PBEsol + Boltzmann transport with a constant mean free path predicts that Lu₄B₃C₄ in P1̄, no. 2 (crystal structure from r²SCAN, cell edges a, b, c in order of increasing length) (remark: not checked against measurements) has a transverse orbital magnetoresistance ratio averaged over three axes for field times mean free path of 100 T nm of 1.5 %, a transverse orbital magnetoresistance ratio averaged over three axes for field times mean free path of 1000 T nm of 45 %, a longitudinal orbital MR ratio [ρ(B) − ρ(0)]/ρ(0) at Bℓ = 100 T nm, three-axis mean of 0.72 % and a longitudinal orbital MR ratio [ρ(B) − ρ(0)]/ρ(0) at Bℓ = 1000 T nm, three-axis mean of 19 %.

r²SCAN on r²SCAN+rVV10 geometries gives a surface Ru atom (bonded to H and 9 Ru; level with the adsorbate-free surface's top heavy atom) beside intact adsorbed SiHMe3 on clean Ru(0001) (θ = 0.99 nm⁻²) (remark: at best metastable, as a reacted form is lower) a Bader charge on Ru in the ground state of 0.00 e and a q_Bader(Ru) with the core hole (hole charge included) of -0.26 e.

harmonic transition-state theory on RPBE//rev-vdW-DF2 gives CH₃CHCH₂* ⟶ CH₂CHCH₂* + H* at the Si-terminated (011) facet of IrSi (lattice constants b < a < c) a log10 k_fwd (s⁻¹) at 200 °C of 8.7, a log10 k_fwd (s⁻¹) at 300 °C of 9.6, a log10 k_fwd (s⁻¹) at 400 °C of 10.2, a log10 of the reverse rate coefficient in s⁻¹ per surface site at 300 °C, for unit coverages of the reacting species of 8.1 and a log10 of the probability of reaction per surface impingement from the gas at 300 °C of -6.8.

rev-vdW-DF2//r²SCAN+rVV10 gives a full inhibitor layer of acetic acid (bound by AcOH + OH* → C2H3O2* + H2O) on amorphous TiO₂ with 4.1 OH/nm² (supercell area 1.46 nm², surface density 4.1 molecules per nm²) (remark: r2SCAN+rVV10 missed its lab check on layers' densities and losses; one patch of a glass that a learned potential made) a mean reaction energy, ΔE_rxn, per molecule of -0.18 eV and an adsorption reaction energy of the weakest-bound molecule in the layer (negative = exothermic) of -0.20 eV.

PBE0-D3(BJ)/SMD//B3LYP-D4 gives the cleavage of the Si–Cl bond by water, assisted by NH₃, in the Si(SiH₃)₃–Cl cluster model of halogen-etched silicon in aqueous solution (associative pathway, 3 additional explicit waters, etchant concentration 1 mol/L) (remark: this method missed its lab check; the change with temperature is unreliable; rough, as its top isn't a saddle) a lg(k/s⁻¹) per bond from Eyring theory at 80 °C and c(etchant) = 1 mol/L of 6.6.

HSE06 on r²SCAN geometries predicts that a Zn atom (bonded to 3 O; to 4 O without the defect; 2.00 Å from the defect) at an O vacancy (charge 0; the missing O was bonded to 2 In, 1 Ga and 1 Zn; nearest metals Ga at 1.6 Å, In at 1.9 Å, Zn at 2.0 Å, In at 2.3 Å and In at 3.6 Å) in melt-quenched amorphous InGaZnO₄ (quench rate 270 K/ps) (remark: such values missed their lab check; a learned potential made the glass) has a C_Q(⁶⁷Zn) of 38.0 MHz.

a collision-limit estimate on ωB97M-V//PBE0-D3(BJ) gives the gas-phase reaction GaMe2(vinyl) → GaMe2 + vinyl (remark: not checked against measurements) a log10(k∞,max/s⁻¹) at 200 °C of -20.3, a log10(k∞,max/s⁻¹) at 300 °C of -13.5 and a log10(k∞,max/s⁻¹) at 400 °C of -8.7.

PBE0-D3(BJ)//ωB97X-D3(BJ) predicts that the CF₃CHCF₃ + F⁻ channel of DEA to gaseous CF₃CHFCF₃ (parent molecule: 1,1,1,2,3,3,3-heptafluoropropane) (remark: not checked against measurements) has a 0 K thermochemical threshold energy of 1.27 eV.

r²SCAN with semicore states predicts that an O atom (bonded to 3 Zn at 1.88 to 1.91 Å) in amorphous In-Ga-Zn oxide (In:Ga:Zn = 1:1:2) (defect-free, quenched sample 2) (remark: such values missed their lab check; a learned potential made the glass) has a ¹⁷O quadrupolar coupling constant C_Q of 4.75 MHz.

r²SCAN+rVV10 gives one Sb atom on suspended single-layer 1H-MoTe₂ with one O substituting for Te on the upper side (saddle-point geometry for through-sheet diffusion) a deformation energy, E_def, of the 2D sheet of 4.78 eV.

HSE06 on r²SCAN geometries gives Ga-doped SiGe (F-43m, 6.25% of Si sites substituted, 1.5×10²¹ cm⁻³) (long-range-ordered alloy, regularly spaced neutral dopants, constrained to the pristine r2SCAN cell, no SO coupling) (remark: this method missed its lab check) an optical mass m_opt of the pristine host in the rigid-band approximation (RBA) at equivalent hole doping of 0.349 m_0 and an unscreened intraband plasma energy ħω_p of the dopant-free host with the Fermi level rigidly shifted to the same hole density of 2.41 eV.

LAK on r²SCAN geometries predicts that an In atom (bonded to 5 O; 3.91 Å from the defect) at an O vacancy holding one H (charge +1; as H on metal; the missing O was bonded to 1 In and 2 Ga; nearest metals Ga at 2.1 Å, Ga at 2.5 Å, In at 3.1 Å, Ga at 3.2 Å and Ga at 3.6 Å) in amorphous In-Ga-O with In:Ga = 2:1 (remark: such values missed their lab check, which had only other elements; a learned potential made the glass) has a quadrupole coupling constant C_Q of ¹¹⁵In of 210 MHz.